Co5NiGe4 [Pm, #6] by hybrid DFT (HSE06) => magnetization M 0.80 Bohr magnetons per atom
CoPt4 [I4/mmm, #139], spins ferromagnetic by r2SCAN-L => magnetization M 0.59 Bohr magnetons per atom
CeZnMg [P63/mmc] by hybrid DFT (HSE06) => magnetization M 0.51 Bohr magnetons per atom
CoPd2PtNi4 [P4/mmm, #123] by DFT-LDA => magnetization M 0.67 Bohr magnetons per atom
Cu2NCl [P-6m2, #187] by DFT (r2SCAN) => magnetization M 0.27 Bohr magnetons per atom
PuGa2 [P6/mmm, #191], +1.5% biaxial strain in the (11-20) plane by DFT (r2SCAN) => magnetization M 1.89 Bohr magnetons per atom
CrS [P63/mmc, #194], +2.4% biaxial strain in the (0001) plane by BEEF-vdW => magnetization M 0.00 Bohr magnetons per atom
NaAgBaCoV2O8 [P3m1, #156] by hybrid DFT (HSE06) => magnetization M 0.21 Bohr magnetons per atom
CuCrO2 [P63/mmc], spins up-up-down-down by DFT (PBEsol) => magnetization M 0.00 Bohr magnetons per atom
Pt3Mn4 [R3, #146], at 15 GPa by DFT (PBEsol) (remark: not the ground state; doubtful: the cells may be in different spin or electronic states, so their differences needn't come from the stated change) => magnetization M 0.01 Bohr magnetons per atom
TlCrF6 [R-3, #148], +1.5% biaxial strain in the (0001) plane by SOGGA11-X => magnetization M 0.38 Bohr magnetons per atom
U2Pd2Sn [P4/mbm, #127] by DFT-LDA => magnetization M 0.79 Bohr magnetons per atom
V3Te4 [C2/m, #12], +4.5% shear strain between [100] and [010] by BEEF-vdW => magnetization M 0.30 Bohr magnetons per atom
Li2NiBr5 [Cm, #8] by TM => magnetization M 0.00 Bohr magnetons per atom
UCoP2 [P4/nmm, #129], +2% uniaxial strain along [001] by LDA+SOC => magnetization M 0.27 Bohr magnetons per atom
PbMnC2O6 [R-3m] by hybrid DFT (HSE06) => magnetization M 0.50 Bohr magnetons per atom